| Formula | Case | Functional | Remark | Energy of the Y interstitial or interstitialcy above the most stable state of Y there [eV] |
|---|---|---|---|---|
| Y diffusion along the coincidence interface of Rh(111) with O-terminated α-quartz SiO2(0001) | matched at 13:4 surface cells, rotated by 13.9°, SiO2 strained by -1.5% and -1.5% | DFT-PBEsol | the same calculation in r2SCAN missed its lab check; an idealized interface; metastable, as the host can rebuild around the defect; the defect probably lies lower away from the interface | 1.38 |